DFT results

r2SCAN+rVV10 predicts that CaI2 (P-3m1) has a bulk modulus B0 of 14 GPa.
DFT (r2SCAN) gives GaS15Se3TaW8 (P-3m1) a bulk modulus B0 of 36 GPa.
r2SCAN+rVV10 predicts that Cs4Ni2Te5S (C2) has a bulk modulus B0 of 19 GPa.
DFT (r2SCAN) predicts that Ta2Co2AlGe (P-4m2) has a bulk modulus B0 of 185 GPa.
r2SCAN+rVV10 gives ordered Mg0.25Cd0.75S (Pm-3m) a bulk modulus B0 of 85 GPa.
DFT (r2SCAN) gives Ag3Al2Mg7Te12 (I-42m) a bulk modulus B0 of 40 GPa.
r2SCAN+rVV10 predicts that YAl3Te6 (P2/m) has a bulk modulus B0 of 29 GPa.
r2SCAN+U gives NaNi2O4 (P21/m) a bulk modulus B0 of 90 GPa.